First-principles data

* melt-quenched amorphous InGaZnO4 (quench rate 270 K/ps), O atom (neighbours Zn at 2.01 Å (which has 4 O), Zn at 2.03 Å (4 O), Zn at 2.03 Å (4 O), In at 2.06 Å (5 O)), quenched, defect-free, sample ID 5, 1 eV broadening applied, energy calibrant: measured ZnO peak: r2SCAN with a full core hole (remark: such values missed their lab check; a learned potential made the glass) onset of the O K-edge absorption (where the cross-section reaches 0.25 Mb) 531.58 eV, centroid of the O K-edge absorption (over 528 to 548 eV) 538.65 eV, peak energy of the O K-edge absorption (1st of 4 peaks) 534.7 eV, peak energy of the O K-edge absorption (2nd of 4 peaks) 538.4 eV, peak energy of the O K-edge absorption (3rd of 4 peaks) 540.6 eV, peak energy of the O K-edge absorption (4th of 4 peaks) 546.2 eV